{"formula": "Sr3Rh7Cu2", "sg": "R-3m", "case": "at 2.5 GPa", "xc": "LDA", "near-Fermi-level density of states (DOS, window half-width ≈ 0.4 eV) [states/eV per atom]": 1.206}
{"formula": "Co2P", "sg": "I4/mmm", "xc": "r2SCAN", "remark": "doubtful", "near-Fermi-level density of states (DOS, window half-width ≈ 0.4 eV) [states/eV per atom]": 0.544}
{"formula": "Co6Ni2SiGe3", "sg": "P3m1", "xc": "PBEsol", "near-Fermi-level density of states (DOS, window half-width ≈ 0.4 eV) [states/eV per atom]": 0.990, "spin polarization near the Fermi level [%]": -1.26, "maximum site-projected spin moment [μ_B]": 0.064}
{"formula": "SrLaAgZn", "sg": "Cm", "xc": "r²SCAN+SOC", "near-Fermi-level density of states (DOS, window half-width ≈ 0.4 eV) [states/eV per atom]": 0.863}
{"formula": "LaIr₂In₉", "sg": "P6/mmm, hexagonal", "xc": "TM", "near-Fermi-level density of states (DOS, window half-width ≈ 0.4 eV) [states/eV per atom]": 0.420}
{"formula": "CaCu₂Zn₃O₆", "sg": "P31m, trigonal", "xc": "BLYP", "near-Fermi-level density of states (DOS, window half-width ≈ 0.4 eV) [states/eV per atom]": 0.568, "maximum site-projected spin moment [μ_B]": 0.000}
{"formula": "RhIn₃", "sg": "P4₂/mnm, tetragonal", "case": "under biaxial strain of +1.5% in the (110) plane", "xc": "PBEsol", "near-Fermi-level density of states (DOS, window half-width ≈ 0.4 eV) [states/eV per atom]": 0.346, "total energy per atom referenced to zero strain [meV per atom]": 4.832, "mean in-plane stress σ∥ (positive = tensile) [GPa]": 2.313}
{"formula": "Ni3Nb2S8", "sg": "P-3m1", "xc": "LDA", "remark": "not the ground state", "near-Fermi-level density of states (DOS, window half-width ≈ 0.4 eV) [states/eV per atom]": 0.808, "maximum site-projected spin moment [μ_B]": 0.001}
{"formula": "NbW₂Mo₈", "sg": "C2/m, monoclinic", "xc": "r²SCAN+SOC", "near-Fermi-level density of states (DOS, window half-width ≈ 0.4 eV) [states/eV per atom]": 0.505}
{"formula": "Sr₄Ir₄Ga₂SiGe", "sg": "I4mm, tetragonal", "xc": "r2SCAN", "near-Fermi-level density of states (DOS, window half-width ≈ 0.4 eV) [states/eV per atom]": 0.451}
{"formula": "Cu3ZnAl2", "sg": "Imma", "case": "-2.4% biaxial strain in the (001) plane", "xc": "WC", "near-Fermi-level density of states (DOS, window half-width ≈ 0.4 eV) [states/eV per atom]": 0.180}
{"formula": "TaV₃Co₄Ge₄", "sg": "Cm, monoclinic", "xc": "PBEsol", "near-Fermi-level density of states (DOS, window half-width ≈ 0.4 eV) [states/eV per atom]": 0.815, "energy per atom referenced to the Pm atomic arrangement [meV per atom]": 3.394}
{"formula": "TiWNi2Si2", "sg": "P21/m", "case": "at 2.5 GPa", "xc": "LAK", "near-Fermi-level density of states (DOS, window half-width ≈ 0.4 eV) [states/eV per atom]": 0.575}
{"formula": "Cu₂CdGeS₂Te₂", "sg": "Ama2, orthorhombic", "case": "(100)-plane biaxial strain: +2.4%, cell clamped out of plane", "xc": "PBEsol", "near-Fermi-level density of states (DOS, window half-width ≈ 0.4 eV) [states/eV per atom]": 0.213, "total energy per atom referenced to zero strain [meV per atom]": 11.17, "mean in-plane stress σ∥ (positive = tensile) [GPa]": 3.060}
{"formula": "NbRu₃O₈", "sg": "C2/m, monoclinic", "xc": "PBEsol", "near-Fermi-level density of states (DOS, window half-width ≈ 0.4 eV) [states/eV per atom]": 0.710}
{"formula": "Pt₂NiZn", "sg": "Pmmm, orthorhombic", "case": "↑↓↑↓ spin stacking of (001) planes", "xc": "PBEsol", "near-Fermi-level density of states (DOS, window half-width ≈ 0.4 eV) [states/eV per atom]": 1.081, "maximum site-projected spin moment [μ_B]": 0.624, "ΔE relative to the ferromagnetic (FM) start [meV per Ni atom]": 8.51}